Calculated properties

[DFT-PBEsol] D023 zirconium trialuminide, (100) facet, slab thickness = 8.0 Å: mean nearest-neighbour distance = 2.815 Å, slab thickness between the outermost nuclei = 6.272 Å, minimum distance between any two atoms = 2.777 Å
[DFT-r2SCAN] tetragonal barium dioxide (space group I4/mmm), (001) facet, slab thickness = 6.8 Å: mean nearest-neighbour distance = 1.881 Å, slab thickness between the outermost nuclei = 4.919 Å, minimum distance between any two atoms = 1.502 Å
[PBE+D3(BJ)] diyttrium triselenide (space group R-3m), two-dimensional structure, 3-layer: mean nearest-neighbour distance = 2.789 Å, vertical height h between the lowest and highest atoms = 25.45 Å, mean layer spacing = 9.483 Å
[DFT-PBEsol] yttrium scandium nitride (YSc4N5) (space group I4/m), (110) facet, slab thickness = 20.4 Å: mean nearest-neighbour distance = 2.164 Å, slab thickness between the outermost nuclei = 19.25 Å, minimum distance between any two atoms = 1.980 Å
[DFT-PBEsol] intermetallic RuNiAl2 (space group P4/mmm), (110) facet, slab thickness = 8.4 Å: mean nearest-neighbour distance = 2.478 Å, slab thickness between the outermost nuclei = 6.310 Å, minimum distance between any two atoms = 2.413 Å
[DFT-PBE] platinum nickel silicide (PtNiSi2) (space group Pmn21), (100) facet, slab thickness = 10.6 Å: mean nearest-neighbour distance = 2.328 Å, slab thickness between the outermost nuclei = 8.800 Å, minimum distance between any two atoms = 2.233 Å
[DFT-PBE] L21 LuCu2In, (110) facet, slab thickness = 7.0 Å: mean nearest-neighbour distance = 2.793 Å, slab thickness between the outermost nuclei = 4.704 Å, minimum distance between any two atoms = 2.787 Å
[DFT-PBE] ordered GaP0.5Sb0.5 (space group P3m1), (11-20) facet, slab thickness = 8.3 Å: mean nearest-neighbour distance = 2.435 Å, slab thickness between the outermost nuclei = 7.254 Å, minimum distance between any two atoms = 2.331 Å
[rev-vdW-DF2] cobalt nickel iodide (CoNiI4) (space group C2/m), two-dimensional structure, 2-layer: mean nearest-neighbour distance = 2.657 Å, vertical height h between the lowest and highest atoms = 9.410 Å, mean layer spacing = 6.437 Å
[DFT-PBE] gallium monoarsenide, (110) facet, slab thickness = 8.1 Å: mean nearest-neighbour distance = 2.479 Å, slab thickness between the outermost nuclei = 6.635 Å, minimum distance between any two atoms = 2.466 Å
[DFT-PBEsol] InGaAsSb (space group R3m), (11-20) surface, 6.5 Å film: mean nearest-neighbour distance = 2.573 Å, slab thickness between the outermost nuclei = 5.176 Å, minimum distance between any two atoms = 2.472 Å
[rVV10] Ge4NF4Cl (space group Cm), sheet, 1 layer: mean nearest-neighbour distance = 1.999 Å, vertical height h between the lowest and highest atoms = 3.731 Å, a-axis length = 4.912 Å, b-axis lattice constant = 8.179 Å
[DFT-PBE] barium platinum antimonide (BaPtSb) (space group P-6m2), (11-20) facet, slab thickness = 9.2 Å: mean nearest-neighbour distance = 2.869 Å, slab thickness between the outermost nuclei = 7.403 Å, minimum distance between any two atoms = 2.598 Å
[DFT-PBEsol] CuRu3 (space group Pm-3m), (111) surface, 4.3 Å film: mean nearest-neighbour distance = 2.533 Å, slab thickness between the outermost nuclei = 2.256 Å, minimum distance between any two atoms = 2.501 Å
[DFT-PBE] ordered Sc0.5Al0.5N (space group P3m1), (11-20) facet, slab thickness = 8.3 Å: mean nearest-neighbour distance = 1.913 Å, slab thickness between the outermost nuclei = 6.922 Å, minimum distance between any two atoms = 1.820 Å
[DFT (LDA)] RbLiO (space group P63/mmc), (11-20) surface, 5.1 Å film: mean nearest-neighbour distance = 2.088 Å, slab thickness between the outermost nuclei = 4.258 Å, minimum distance between any two atoms = 1.732 Å